- rhombohedral Y2SiCl2 (space group R-3m, rhombohedral), temperature: 600, doping: 20: r²SCAN n-type Fermi surface complexity factor Nv*K* at 10²⁰ cm⁻³ and 600 K 8.3, n-type PF_best/PF_worst at 600 K and the optimal doping for the best axis 303.0, complexity factor (p-type, 10²⁰ carriers/cm³, 600 K) 2.3, p-type PF_best/PF_worst at 600 K and the optimal doping for the best axis 556.1